Computed values

Compound  Symmetry  System  Functional  Result
tetragonal Rb<sub>2</sub>AuH<sub>5</sub>  I4mm  under biaxial strain of +1.2% in the (001) plane  HSE06  lattice constant a 6.070 Å; lattice constant c 8.918 Å; density 3.769 g/cm³; mean distance to the nearest neighbour 2.024 Å; shortest distance from Rb to its first shell of neighbours 3.042 Å; longest distance from Rb to its first shell of neighbours 3.185 Å
monoclinic Cs<sub>2</sub>Ac<sub>2</sub>SeS<sub>3</sub>  Pm  under uniaxial strain of +1.6% in the [100] direction  r²SCAN  lattice constant a 7.947 Å; lattice constant b 4.497 Å; lattice constant c 8.568 Å; density 5.094 g/cm³; mean distance to the nearest neighbour 3.182 Å; shortest distance from Ac to its first shell of neighbours 3.015 Å